Computed values

Crystal	Space group	System	Theory	Remark	Result
rhombohedral Ti5Al2C3	R-3m	Mg_Al defect, 1 in 8	r2SCAN+rVV10	-	DOS within ~0.4 eV of E_F 0.356 states/eV per atom
tetragonal BeNa2SiSe4	I-4	-	G0W0+BSE	-	n_BSE(589 nm) 2.392
CaH4O2BrCl	Cm	-	WC	-	electron effective mass 0.46 m_e
hexagonal Bi2Ge3O9	P63/m	Ti_Bi defect, 1 in 4	MVS	-	computed widest band gap in the vicinity of the Fermi level 2.699 eV; computed electronic gap between occupied and empty levels 0.898 eV
Hg5SeTe4	I-4	Ga substituting for Hg (next to 4 Te), 1 in 15	r2SCAN meta-GGA	-	substitution energy 0.03 eV
MgZnTe2	Pna21	(010) surface, 13.3 Å film	OFR2	doubtful: it includes the strain energy of another functional's geometry	surface formation energy 0.32 J/m^2
trigonal PbB2O3F2	P31m	V_F⁰ defect, 24-atom cell	rMGGAC	-	computed widest band gap in the vicinity of the Fermi level 3.984 eV; computed electronic gap between occupied and empty levels 0.486 eV
monoclinic ordered Sn0.25Ge0.75	Cm	-	r2SCAN+SOC	-	DOS within ~0.4 eV of E_F 0.055 states/eV per atom
Sc4CNO2	I4/mmm	(100) surface, 11.2 Å film	MS1	doubtful: it includes the strain energy of another functional's geometry	surface formation energy 1.11 J/m^2
L21 TiCu2Al	-	Au_Al defect, 1 in 8	r2SCAN-L	-	DOS within ~0.4 eV of E_F 0.397 states/eV per atom
ScAu8Ag2	C2/m	-	HSE06 hybrid DFT	-	computed band gap 0.00 eV
Ru3Pt5	P4/mmm	(110) surface, 7.7 Å film	HSE06 hybrid DFT	-	workfunction 5.47 eV
(100)-oriented tetragonal IrCuZnGa surface	I-4m2	9.5 Å film	vdW-DF-C09	-	DOS within ~0.2 eV of E_F 0.338 states/eV per atom
tetragonal Fe2ZnAl	P4/mmm	Ga_Al defect, 1 in 8	PBEsol+DMFT	-	largest long-lived d-shell local moment in the paramagnetic state 1.699 Bohr magnetons; largest instantaneous d-shell magnetic moment 2.217 Bohr magnetons
Hf2TiGeO8	P2/m	neutral Ti-on-Hf antisite, 24-atom cell	HSE06 hybrid DFT	-	computed widest band gap in the vicinity of the Fermi level 3.702 eV; computed electronic gap between occupied and empty levels 3.702 eV
rhombohedral La2PbSnO6	R3	N_O defect (3-fold site), 1 in 24	B3LYP	-	computed widest band gap in the vicinity of the Fermi level 2.138 eV; computed electronic gap between occupied and empty levels 1.671 eV; total spin moment per cell 1 Bohr magnetons; maximum local spin moment 0.267 Bohr magnetons
rhombohedral WSi4C5	R3m	-	DFT (PBEsol)	-	DOS within ~0.4 eV of E_F 0.215 states/eV per atom
In2Sb2Se3Te3	C2/m	sheet, 1 layer	DFT-LDA	-	DOS within ~0.2 eV of E_F 0.467 states/eV per atom
monoclinic BiSb5SeTe8	Cm	two-dimensional structure, 2 layers	HSE06+D3	-	computed minimum direct band gap 0.798 eV
Nb2Te	C2/m	(001) surface, 9.5 Å film	DFT (PBEsol)	-	DOS within ~0.2 eV of E_F 0.399 states/eV per atom
orthorhombic Rb2TeSe2	Cmc21	-	r2SCAN meta-GGA	doubtful	electron effective mass 0.52 m_e
Hg2Zn4S5Se	P3m1	neutral Zn vacancy (site 2 of 4), 36-atom cell, from the pure elements	MACE-MPA-0+D3(BJ) (machine-learned potential)	-	E_f 3.03 eV
alpha-TiCr2	-	Mo_Cr defect, 1 in 16	DFT-LDA	-	DOS within ~0.4 eV of E_F 0.718 states/eV per atom
GaAl3As4	Cm	neutral As vacancy (site 3 of 8), 32-atom cell, from the pure elements	DFT (PBEsol)	-	E_f 3.60 eV
tetragonal Hf3Mn2Ir	P4/mmm	-	r2SCAN meta-GGA	-	ΔE_f -0.38 eV/atom
rhombohedral WTe3O12	R-3	-	HSE06 hybrid DFT	-	photon energy at which the absorption coefficient reaches 10 μm⁻¹ 4.090 eV; reflectivity at 589 nm 14.27 %; optical constant n at 589 nm 2.214; k at 589 nm 0.000; optical constant n at 193 nm 1.766; k at 193 nm 1.155
VMo2	Cmcm	(001) surface, 13.0 Å film	HSE06 hybrid DFT	-	computed band gap 0.00 eV
(100)-oriented orthorhombic Fe5B2 surface	Cmmm	5.8 Å film	r2SCAN meta-GGA	-	average nearest-neighbor distance ⟨d_NN⟩ 2.066 angstrom; film thickness (nucleus to nucleus) 4.370 angstrom; minimum nearest-neighbour distance 1.760 angstrom
(001)-oriented monoclinic Zr2VN2 surface	C2/m	11.0 Å film	MS-PBEl	doubtful: it includes the strain energy of another functional's geometry	surface formation energy 2.26 J/m^2
MgS	P63mc	(10-10) surface, 3.5 Å film	r2SCAN+D3(BJ)	-	IP 4.90 eV
(110)-oriented tetragonal Ta3Pt4 surface	I4/mmm	7.1 Å film	r2SCAN meta-GGA	-	surface formation energy 2.00 J/m^2
tetragonal Ba2AuInO4	P4/mmm	Co_Au defect, 1 in 4	HSE06 hybrid DFT	doubtful	computed widest band gap in the vicinity of the Fermi level 2.239 eV